Calculations on wurtz-stannite Ag2CdGeS4 with HSE06 yield a median optical transition energy of 6.709 eV. Calculations on Y5BiSc2O12 (space group P1, no. 1) with r²SCAN yield a median optical transition energy of 8.462 eV and an enthalpy of mixing ΔH_mix from the R-3 end members Y3ScO6 and Bi3ScO6 of 6.629 meV/atom.